- orthorhombic NbCa2O3N (space group Cmc21): r²SCAN (remark: signs depend on the cell's orientation) piezoelectric strain coefficient d15 -0.7 pC/N, piezoelectric strain coefficient d24 8.1 pC/N, piezoelectric strain coefficient d31 -17.5 pC/N, piezoelectric strain coefficient d32 11.3 pC/N, piezoelectric strain coefficient d33 18.9 pC/N
- tetragonal V2HfCaO8 (space group I-4m2), calculated at 600 K: r²SCAN 3rd-order/2nd-order force ratio in percent for thermal displacements with classical statistics 19, four-phonon percentage of the total scattering rate of heat-carrying phonons 14, coherence contribution to lattice thermal conductivity in percent 30
- orthorhombic GePO4F (space group Pnma), p-type carriers: r2SCAN + SOC thermoelectric power at 300 K and a carrier density of 1e+18 cm⁻³ 742 μV K⁻¹, thermoelectric power at 300 K and a carrier density of 1e+19 cm⁻³ 544 μV K⁻¹, thermoelectric power at 300 K and a carrier density of 1e+20 cm⁻³ 347 μV K⁻¹, thermoelectric power at 300 K and a carrier density of 1e+21 cm⁻³ 158 μV K⁻¹
- tetragonal CuBiOTe (space group P4/nmm), p-type carriers: r2SCAN + SOC (remark: The undoped crystal's own electrons and holes change the coefficient by 10 μV/K or more up to 10²⁰ per cm³ at 300 K, up to 10²⁰ at 600 K and up to 10²¹ at 900 K, and the second set's often at heavier doping and lower temperature too. Those values, of which some even have their sign reversed, hang on the overlap, and on giving electrons and holes the same relaxation time. r2SCAN can close a real gap. HSE06 gives these bands a gap of 0.20 eV) thermoelectric power at 600 K and a carrier density of 1e+18 cm⁻³ -10 μV K⁻¹, thermoelectric power at 600 K and a carrier density of 1e+19 cm⁻³ -5 μV K⁻¹, thermoelectric power at 600 K and a carrier density of 1e+20 cm⁻³ 48 μV K⁻¹, thermoelectric power at 600 K and a carrier density of 1e+21 cm⁻³ 98 μV K⁻¹
- RuPS (space group P21/c): HSE06 + SOC intrinsic Seebeck coefficient at 600 K 218 μV K⁻¹, intrinsic Seebeck coefficient at 900 K 157 μV K⁻¹
- Cu2In2O5 (space group Pna21): r²SCAN (remark: without LO-TO splitting) highest-frequency Γ mode without LO–TO splitting 634 1/cm
- orthorhombic ε-Ga2O3, p-type carriers: HSE06 + SOC (remark: The holes are so heavy that they may hop rather than move in bands, which the calculation assumes) maximum power factor divided by relaxation time at 300 K 7.6 ×10¹⁰ W/(m K² s), maximum power factor divided by relaxation time at 600 K 8.4 ×10¹⁰ W/(m K² s), maximum power factor divided by relaxation time at 900 K 8.9 ×10¹⁰ W/(m K² s)
- rhombohedral ZnK4As2 (space group R-3m), p-type carriers: r2SCAN + SOC (remark: The undoped crystal's own electrons and holes change the coefficient by 10 μV/K or more up to 10¹⁸ per cm³ at 900 K, and the second set's often at heavier doping and lower temperature too. Those values hang on the gap, and on giving electrons and holes the same relaxation time. r2SCAN usually makes a gap too narrow. HSE06 gives these bands a gap of 1.41 eV) thermoelectric power at 900 K and a carrier density of 1e+18 cm⁻³ 311 μV K⁻¹, thermoelectric power at 900 K and a carrier density of 1e+19 cm⁻³ 609 μV K⁻¹, thermoelectric power at 900 K and a carrier density of 1e+20 cm⁻³ 417 μV K⁻¹, thermoelectric power at 900 K and a carrier density of 1e+21 cm⁻³ 215 μV K⁻¹